Simulation summary

Calculations on AgBa₂CuSb₂Sr₂ (space group P4̄m2) with r2SCAN yield a median optical transition energy E_med of 0.980 eV and a BaSrAgSb–BaSrCuSb mixing energy (F4̄3m endmembers as reference) of 0.565 meV atom⁻¹.

With rev-vdW-DF2, we obtain for SSeSn₂ (space group Pm) a median optical transition energy E_med of 2.266 eV and a SnSe–SnS mixing energy (Cmcm endmembers as reference) of 7.453 meV atom⁻¹.

With r2SCAN, we obtain for AlKSe₂ (space group C2/c) a median optical transition energy E_med of 6.861 eV.

With MN12-SX, we obtain for AgGaMg₂S₄ (space group Fmm2) a median optical transition energy E_med of 7.726 eV.

Calculations on B₂CSe (space group I4̄2d) with DD-r2SCANH yield a median optical transition energy E_med of 7.634 eV.

With r2SCANh, we obtain for Al₄InSb₅ (space group Imm2) a median optical transition energy E_med of 4.316 eV.

With ωB97X, we obtain for Ba₄S₅Sn (space group I4/m) a median optical transition energy E_med of 10.67 eV.

Calculations on S₃SeZn₄ (space group Cm) with B1WC yield a median optical transition energy E_med of 7.099 eV.

Calculations on BeCu2GeS4 (space group C2) with SCAN0 yield a median optical transition energy E_med of 7.646 eV.

Calculations on Cs₂LiSb (space group Cmcm) with rMGGAC yield a median optical transition energy E_med of 3.587 eV.

With TM, we obtain for In₅P₃S₃ (space group Pmm2) a median optical transition energy E_med of 4.551 eV.

With HSE06, we obtain for S₃SeSnZn₂ (space group Cm) a median optical transition energy E_med of 6.893 eV and a Zn₂SnSe₄–Zn₂SnS₄ mixing energy (P4̄2m endmembers as reference) of 2.712 meV atom⁻¹.